Simulation summary

With DFT-r2SCAN, we obtain for a neutral Ni antisite on the Ga site in MnRuNiGa (F-43m, #216) (32-atom cell) a mean outward shift of the defect site's first shell of neighbours of -0.022 Å and a largest shift of a host atom of 0.034 Å.
With DFT-r2SCAN, we obtain for a substitutional Cd impurity at the Al site (site 3 of 3) in Sr₂Au₃AgAl₄ (C222, #21) (1 in 12) a substitution energy of 0.35 eV.
With MS-PBEl, we obtain for a substitutional vanadium impurity at the Hf site in Ba₃Hf₂O₇ (I4/mmm, #139) (1 in 4) (remark: doubtful) a theoretical widest gap near the Fermi level of 1.025 eV.
Calculations on the (001) face of Ni₂SnAs (Pmmn, #59) (6.5 Å film) with DFT-r2SCAN (remark: doubtful) yield a density of states within about 0.2 eV of the Fermi level of 0.648 states/eV per atom.